Computed values

Crystal  Symmetry  System  Method  Remark  Result
an extra Ag atom in amorphous La2Si2O7  -  charge +1, Fermi level at mid-gap, mean over cells' lowest sites  HSE06 on r²SCAN geometries  not checked against measurements; a learned potential made the glass; the glass settled further in some cells  E_sol (ref. free Ag atom) -1.27 eV
Ti2CN  I41/amd  Ga on C's site, an ordered alloy  PBEsol on r²SCAN geometries  not checked against measurements  Ga impurity formation energy, referenced to bulk Ga and diamond 4.72 eV
TiC (titanium carbide)  Fm-3m  F at a vacancy trap on the C sublattice, F next to 6 Ti, including the vacancy's formation, F taken from HF with release of H2, removed C referred to the pure element  DFT-r2SCAN  not checked against measurements  E_sol (no ZPE) -0.97 eV; solution energy E_sol including zero-point energy -1.03 eV
Pd₂Si (palladium silicide)  P-62m  substitutional germanium on the silicon site (GeSi), the lowest of the inequivalent sites  DFT-r2SCAN  not checked against measurements  Ge impurity formation energy, referenced to bulk Ge and bulk Si 0.38 eV
Ta₅N₆ (tantalum nitride)  P6₃/mcm  substitutional beryllium on the nitrogen site (BeN)  optB86b-vdW on r²SCAN geometries  not checked against measurements  dissolution energy of Be with bulk Be and N₂ as reference states 3.20 eV
W₂C (tungsten carbide)  P-31m  substitutional beryllium on the carbon site (BeC), the lowest of the inequivalent sites  PBEsol on r²SCAN geometries  not checked against measurements  Be impurity formation energy, referenced to bulk Be and diamond 1.75 eV
TaB2  P6/mmm  interstitial Cl, most stable site, Cl next to 1 B, Cl taken from HCl with release of H2  DFT-r2SCAN  not checked against measurements; the real crystal is probably full of vacancies, unlike this ideal one; the small cell strains the interstitial, raising its energy  E_sol (no ZPE) 12.17 eV; solution energy E_sol including zero-point energy 12.21 eV
TaSi₂ (tantalum silicide)  P6₂22  cadmium at an interstitial site (Cdᵢ)  PBEsol on r²SCAN geometries  not checked against measurements; it pushes an atom of Si off its site  dissolution energy of Cd, referenced to bulk Cd 6.13 eV
interstitially incorporated Co in amorphous La₂O₃  -  charge 0, mean over cells' lowest sites  DD-PBE0 on r²SCAN geometries  not checked against measurements; a learned potential made the glass; charge or spin leaves the guest in some cells; the glass settled further in some cells; this method may prefer other sites  E_sol (ref. free Co atom) -2.42 eV
Hf  P63/mmc  Mo on Hf's site  PBEsol on r²SCAN geometries  not checked against measurements  dissolution energy of Mo, referenced to bulk Mo 1.06 eV
RhAl intermetallic  Pm-3m  Br at a vacancy trap on the Al sublattice, Br next to 8 Rh and 6 Al, including the vacancy's formation, Br taken from HBr with release of H2, removed Al referred to the pure element  r²SCAN+rVV10 on rescaled r²SCAN geometries  not checked against measurements  E_sol (no ZPE) 6.15 eV; solution energy including r2SCAN zero-point energy 6.15 eV
Nb2N  P-31m  interstitial Ti  optB86b-vdW on r²SCAN geometries  not checked against measurements  dissolution energy of Ti, referenced to bulk Ti 5.76 eV